Hf4Ni3Ir [Pmm2] by r²SCAN -> Hf 5d PDOS per atom integrated over occupied states 3.1, band center ε_5d − EF of occupied Hf states -2.57 eV, Ni 3d PDOS per atom integrated over occupied states 8.8, band center ε_3d − EF of occupied Ni states -2.32 eV, Ir 5d PDOS per atom integrated over occupied states 8.0, band center ε_5d − EF of occupied Ir states -3.47 eV
In3YSe6 [P2_1/m, no. 11] by r2SCAN+rVV10 -> stiffness coefficient c11 105 GPa, stiffness coefficient c12 49.7 GPa, stiffness coefficient c13 49.2 GPa, stiffness coefficient c22 111 GPa, stiffness coefficient c23 33.5 GPa, stiffness coefficient c33 86.1 GPa
Ni3Ga2Al [P-3m1] by r²SCAN -> modulus of elasticity in shear 60.7 GPa, Young's modulus 163 GPa, ν 0.35, calculated density 8.00 g/cc, K 177 GPa, A^U 3.6
C9H4N2O4Pb [P21/c] by r2SCAN+rVV10 -> formation energy per atom -0.44 eV/atom